triclinic C22H18CuLu2N2O18 (P-1, no. 2), (001) surface, outermost layer H (out of HO), subsurface O (out of HO) and CO, from the bulk band edges; r2SCAN+rVV10; electron affinity 4.47 eV
orthorhombic MgSr2Sb2 (Cmc21, no. 36), Al-on-Mg substitution (Al_Mg); r2SCAN+rVV10 with HSE06 band edges; (+/0) donor level above the valence band 1.34 eV; (+/0) donor level below the conduction band 0.02 eV
La3HfBi5 (P63/mcm), dilute Mn solute; r2SCAN+rVV10 (remark: it replaces Hf; with a chemical potential of -0.98 eV for the replaced atom); solution energy referenced to the solute's elemental chemical potential 0.25 eV
monoclinic Ga2Ca3N4 (C2/c, no. 15), N monovacancy (V_N), site 8f at 0.12 0.33 0.02; r2SCAN with HSE06 band edges (remark: further charges may be stable); number of unpaired electrons in the +3 charge state 0.00; number of unpaired electrons in the +2 charge state 1; number of unpaired electrons in the +1 charge state 0.00; number of unpaired electrons in the -1 charge state 0.00
LaNiO3 (R-3c), (0001) surface, ending in half a plane of Ni over LaO3; r2SCAN; surface formation energy 1.54 J m⁻²
rhombohedral Ga4HgP4Se (R3m, no. 160), Si-on-Ga substitution (Si_Ga), site 3a at 0 0 0.8; DD-RSH-CAM; (+/0) donor level above the valence band 1.75 eV; (+/0) donor level below the conduction band 0.00 eV
antifluorite Rb2Se (Fm-3m), (111) surface, ending in Rb over Se, from the bulk band edges; r2SCAN+rVV10; electron affinity 1.10 eV
B2 ZnY (Pm-3m, no. 221), (110) surface, outermost layer ZnY, subsurface ZnY; r2SCAN; surface formation energy 1.17 J m⁻²
ordered crystalline IGZO, K diffusing interstitially, q = +1; r2SCAN (remark: r2SCAN's barrier changed by -0.36 eV from the smaller supercell to the larger, so it may not be converged in the cell's size; In r2SCAN a form with the displaced host atom further from the guest, or the host further rearranged, lies up to 0.2 eV below the lowest compact form; this method missed its lab check); energy barrier to migration along [0 1 0] 1.03 eV
Ca9Sn3O2 (P-3m1), (10-10) surface, ending in 2 Ca over CaSnO, 2 Ca and CaSnO; r2SCAN; vacuum work function 3.08 eV
cadmoselite (cadmium selenide), Cd self-interstitial (Cd_i); r2SCAN+rVV10 with HSE06 band edges (remark: further charges may be stable); number of unpaired electrons in the +2 charge state 0.00; number of unpaired electrons in the +1 charge state 1; number of unpaired electrons in the 0 charge state 0.00
orthorhombic ZrRhNaO4 (Imma, no. 74), Mg-on-Na substitution (Mg_Na); DD-RSH-CAM; (+/0) donor level above the valence band 2.83 eV; (+/0) donor level below the conduction band 1.91 eV
rhombohedral UHI2 (R3m, no. 160); r2SCAN+rVV10; electron affinity of an isolated layer 3.36 eV; single-layer thickness (outermost atoms, center to center) 4.35 Å; monolayer strain on release from the crystal 0.0 %; interlayer d-spacing of the bulk 7.79 Å; closest atomic contact between neighboring layers 4.16 Å
rhombohedral LiSbF6 (lithium hexafluoroantimonate) (R-3, no. 148), (0001) surface, outermost layer a half layer of Li, subsurface 3 F; r2SCAN; calculated surface band gap 5.77 eV
monoclinic SrSeO3 (strontium selenite) (P21/m, no. 11), H interstitial (H_i); r2SCAN with HSE06 band edges; 300 K emission peak width (FWHM) for capture of a VBM hole by the -1 charge state 0.65 eV
CuAu-ordered GaAs0.5P0.5, (100) surface, outermost layer GaP, subsurface GaAs, from the bulk band edges; HSE06; E_vac − E_VBM 5.48 eV
monoclinic LaSr2SbO6 (P21/c, no. 14), (010) surface, outermost layer O, subsurface O and SrO; r2SCAN; O surface-atom displacement along the outward normal, referenced to the slab center -0.43 Å
scheelite LuNbO4 (I41/a), Nb on Lu's site; DD-RSH-CAM (remark: further charges may be stable); (2+/+) double donor level above the valence band 3.81 eV; (2+/+) double donor level below the conduction band 2.66 eV; (+/0) donor level above the valence band 4.84 eV; (+/0) donor level below the conduction band 1.62 eV
triclinic SnSO4 (stannous sulfate) (P-1, no. 2), (001) surface, outermost layer a half layer of O, subsurface S, from the bulk band edges; r2SCAN+rVV10; electron affinity 2.86 eV
CaF2 (Fm-3m), Na on Ca's site next to O on F's site; r2SCAN; (-/2-) double acceptor level above the valence band 4.10 eV
Ca2BiVO6 (Cmc21), Bi vacancy; r2SCAN with HSE06 band edges; ZPL (e⁻ capture at q = -2) 1.90 eV; structural relaxation energy after a defect of charge -2 captures an electron 0.89 eV; average phonon energy ⟨ħω⟩ for electron trapping at a defect of charge -2 46 meV; lower-bound Huang-Rhys factor for capture of an electron by the defect with charge -2 19.4; classical activation energy for non-radiative electron capture by a centre of charge -2 0.29 eV; emission peak energy for radiative electron capture in charge state -2 1.02 eV
AgCd2GaSe4 (I-42m), N on Se's site; r2SCAN+rVV10 with HSE06 band edges (remark: further charges may be stable); (0/-) acceptor level above the valence band 0.34 eV; (0/-) acceptor level below the conduction band 1.10 eV
monoclinic PbCs4O3 (P21, no. 4), (001) surface, outermost layer Cs, subsurface 2 Cs, from the bulk band edges; HSE06 (remark: The ionisation energy lies outside the usual range, so it may be wrong); E_vac − E_VBM 2.02 eV
rhombohedral BaMn(CO3)2 (barium manganese carbonate) (R-3, no. 148), (01-12) surface, outermost layer O, subsurface C, O, O and BaMn; r2SCAN+U; surface formation energy 0.52 J m⁻²